Computed values

When Pt2Se3 in R-3m is calculated with r2SCAN+rVV10, the Fermi-level DOS including spin-orbit effects is 0.25 per eV per atom.
We ran r2SCAN+rVV10 on InSbSe4 in P2/m and found that its Fermi-level DOS including spin-orbit effects is 0.11 per eV per atom.
When Ag2HgGeTeSe3 in Cm is calculated with r2SCAN+rVV10, the Fermi-level DOS including spin-orbit effects is 0.00 per eV per atom.
When Gd₆BiO₁₂ in R3̄, #148 is calculated with r2SCAN, the Fermi-level DOS including spin-orbit effects is 0.35 per eV per atom.
When GeTeSe in Immm is calculated with r2SCAN+rVV10, the Fermi-level DOS including spin-orbit effects is 0.20 per eV per atom.
We ran r2SCAN+rVV10 on TaSe₃ in P2₁/m, #11 and found that its Fermi-level DOS including spin-orbit effects is 0.16 per eV per atom.
We ran r2SCAN+rVV10 on Ge₂Sb₂Se₅ in P3̄m1, #164 and found that its Fermi-level DOS including spin-orbit effects is 0.07 per eV per atom.
We ran r2SCAN on Y3IrAl3Si2 in P-62m and found that its Fermi-level DOS including spin-orbit effects is 0.25 per eV per atom and its binding energy per atom relative to free atoms (SOC included) is 5.23 eV/atom.
We ran r2SCAN on Ba₃BiO₆ in P2₁/c, #14 and found that its Fermi-level DOS including spin-orbit effects is 0.40 per eV per atom.
We ran r2SCAN+rVV10 on SmTe₂ in P4/nmm, #129 and found that its Fermi-level DOS including spin-orbit effects is 0.19 per eV per atom.
When Y₂CoIr₃ in R3̄m, #166 is calculated with r2SCAN, the Fermi-level DOS including spin-orbit effects is 0.61 per eV per atom and the binding energy per atom relative to free atoms (SOC included) is 6.07 eV/atom.
When InMo₃Te₃ in P6₃/m, #176 is calculated with r2SCAN+rVV10, the Fermi-level DOS including spin-orbit effects is 0.06 per eV per atom.